Simulation summary

## (0001) surface of wurtzite CoO bearing 5.7 bridging OH groups per square nanometre, representing cobalt native oxide, reaction Ru(acac)2(CO)2 → Ru(acac)(CO)2* + acac* (Ru(acac)2(CO)2 = bis(acetylacetonato)dicarbonylruthenium), surface cell area 1.40 nm²
rev-vdW-DF2//r2SCAN+rVV10 results
remark: r2SCAN+rVV10 missed its lab check on barriers; a lower path may exist; this method nearly closes the oxide's gap
transition-state energy (relative to the separated reactants): 0.53 eV

## clean copper (111) surface, reaction [C4H9S]* + Ru(chd)(CO)3 → [C4H9S]Ru(chd)(CO)2* + CO (Ru(chd)(CO)3 = tricarbonyl(1,3-cyclohexadiene)ruthenium) at a full inhibitor layer of butanethiol (bound by BuSH → C4H9S* + ½ H2; 6.1 per nm²), surface cell area 1.48 nm²
r2SCAN+rVV10 results
remark: not checked against measurements; from a constrained structure, not a true saddle
transition-state energy (relative to the separated reactants): 7.06 eV
activation barrier (from the adsorbed state): 7.43 eV

## clean ruthenium (0001) surface, reaction RuO4 → RuO3* + O* at a full inhibitor layer of benzenethiol (bound by PhSH → C6H5S* + ½ H2; 1.9 per nm²), surface cell area 1.57 nm²
rev-vdW-DF2//r2SCAN+rVV10 results
remark: not checked against measurements; an unconfirmed saddle; its electronic state is in doubt; the inhibitors move aside, over an unknown barrier
transition-state energy (relative to the separated reactants): -3.24 eV
shift of the transition-state energy by the inhibitor (inhibited less uninhibited surface, each at its best site): 1.30 eV

## methylated amorphous SiO2 (a model of SiOCH), with 2.8 Si-CH3 and 1.4 OH per nm², carrying the product of O-H* + CoCp(CO)2 → O-Co(CO)2* + CpH, reaction Co(CO)2* + H2 → CoH(CO)2* + H* (with that H on an atom that held the fragment), 1.45 nm² cell
optB88-vdW//r2SCAN+rVV10 results
remark: not checked against measurements; a structure isn't fully relaxed; one patch of a glass that a learned potential made; the slab may have a lower form
transition-state energy (relative to the separated reactants): 0.39 eV
reaction energy (from the separated reactants to the adsorbed products): -0.15 eV